Simulation summary

zinc-blende boron nitride, B vacancy (V_B), net spin 3 μB at charge 0 and 2 μB at charge -1 / r2SCAN (remark: such values missed their lab check) / energy released on relaxing charge state 0 from the equilibrium geometry of charge state -1 to its own 0.42 eV / Huang–Rhys S of the final charge state 0 after a vertical transition at the geometry of charge state -1 3.5 / effective harmonic phonon energy of the q = 0 potential energy curve in the 0/-1 configuration coordinate diagram 104 meV / energy released on relaxing charge state -1 from the equilibrium geometry of charge state 0 to its own 0.37 eV / Huang–Rhys S of the final charge state -1 after a vertical transition at the geometry of charge state 0 2.9 / effective harmonic phonon energy of the q = -1 potential energy curve in the 0/-1 configuration coordinate diagram 110 meV
adsorbate-free β-Ga2O3(010) surface, band of the rock of CH3 bonded to Si (mixed with the antisymmetric Si-C stretch of CH3 bonded to Si; the 3rd highest in wavenumber of 3 such; 2 modes per cell) at the reacting site after the step SiMe3(NMe2) → SiMe3* + NMe2*, 1.4 nm² cell / r2SCAN+rVV10 (remark: the product may have lower forms) / proportion of the band due to the named motion 76 %
surface reaction SiH2Cl2* → SiH2Cl* + Cl* over CoSi(100) (Co/Si termination) at an acac coverage of 2.6 per nm², 1.56 nm² cell, acac: acetylacetonate / r2SCAN+rVV10//rev-vdW-DF2 (remark: not checked against measurements; it may split as it lands; the slab's lower magnetic state isn't used) / reaction energy with each species adsorbed separately -0.66 eV
amorphous InGaZnO_x (In/Ga/Zn molar ratio 1/4/1), O atom (bonded to 3 Ga at 1.86 to 1.88 Å) (the higher in coupling of 2 such), defect-free, quenched sample 4 / r2SCAN (remark: such values missed their lab check; a learned potential made the glass) / nuclear quadrupole coupling constant C_Q of ¹⁷O 6.46 MHz / asymmetry parameter η of the electric field gradient tensor 0.10
reaction 11/5 Ti5Si3(s) + SiH2I2(g) → 19/10 Ti5Si4(s) + TiH2(s) + 1/2 TiI4(g) / optB88-vdW//rev-vdW-DF2 (remark: this method missed its lab check, putting depositions too far uphill) / ΔE_elec of reaction -2.75 eV / free energy change of the reaction at 200 °C, 1 bar of each gas -2.13 eV / free energy change of the reaction at 300 °C, 1 bar of each gas -2.01 eV / free energy change of the reaction at 400 °C, 1 bar of each gas -1.89 eV
gaseous dichloro(methyl)aluminium (AlMeCl2), Cl atom (bonded to Al; one of 2 alike), isolated molecule / CCSD(T) with a fixed core hole on r2SCAN+rVV10 geometries (remark: its lab check passed, but lacked some of these elements) / E_B(Cl 2p3/2) − E_B(Cl 2p3/2, Cl bonded to H in HCl gas) -1.43 eV
reaction Al(CH3CH(CH2)CH3)3I* + Cu* → Al(CH3CH(CH2)CH3)2I* + Cu(CH3CH(CH2)CH3)* on Al/Cu-terminated θ-CuAl2(101) / harmonic transition-state theory on RPBE//rev-vdW-DF2 (remark: a bond is so stretched that an adsorbate may be little more than its pieces) / log10 of the reverse rate constant in s⁻¹ at 300 °C, per site at unit coverages 1.6
NiCl2(10-14) surface with one added formula unit of NiCl2, reaction NiH* + Cl* + H2(g) → NiH2* + HCl(g) at the added Ni atom (originally bonded to 4 Cl), 1.44 nm² cell / HSE06-D3(BJ)//r2SCAN+rVV10 (remark: not checked against measurements; a state may be metastable; another spin state is close in energy; its electronic state is in doubt) / reaction energy of the ligand's uptake 0.79 eV